Calculated properties

At the DFT-HSE06 level, Ag2SI4 (I4/m) shows a calculated band gap of 2.3 eV. According to DFT-PBEsol, V3TiC4 (Cmmm) has a calculated band gap of 0.0 eV. According to r²SCAN+D4, LiLuC2O6 (R-3) (+2.4% uniaxial strain along [0001], other dimensions held) has a calculated band gap of 5.2 eV. At the r²SCAN+SOC level, Zn5AuCu2 (I4/mmm) shows a calculated band gap of 0.0 eV. According to DFT-HSE06, BaNiGa2 (R-3m) (on the lattice of BaIrGa2) has a calculated band gap of 0.0 eV. At the rev-vdW-DF2 level, MgTaSb (P4/nmm) (on the lattice of MgHfSb) shows a calculated band gap of 0.0 eV. According to DFT-HSE06, SrP (Immm) (on the lattice of SrAs) has a calculated band gap of 0.8 eV. At the PBEsol+DMFT level, Ba2MnTeO6 (Fm-3m) (+1.5% biaxial strain in the (001) plane, other dimensions held) (remark: not the ground state) shows a calculated band gap of 2.3 eV.